DFT results

According to r2SCAN+D4, C6H4N2O4 (space group P21/c) (at 3 GPa) has a conduction-band effective mass of 2.22 m0.
According to PBEsol, Ba2SrCl6 (space group P-62m) (on the lattice of Ba2SrBr6) has a conduction-band effective mass of 0.56 m0.
At the WC level, Cu2CdGeS4 (space group Aem2) shows a conduction-band effective mass of 0.11 m0.
At the r2SCAN level, C₈H₈BrNSe₂ (space group P2₁, monoclinic) shows a conduction-band effective mass of 2.29 m0.